Computed values

Crystal; Space group; Case; Functional; Remark; Heat of formation [eV atom⁻¹]
TiMoN2; P-3m1; ordered P-3m1 structure with 62% unlike-atom pairs; DFT-PBEsol; -; -1.22
Li2NbBiO6; R3; -; PW91; doubtful: it includes the strain energy of another functional's geometry; -1.88
Rh3Co3Al2; P-6m2; -; DFT-PBEsol; -; -0.27
TiTa2NbSi8; Pmm2; -; DFT-PBE; -; -0.37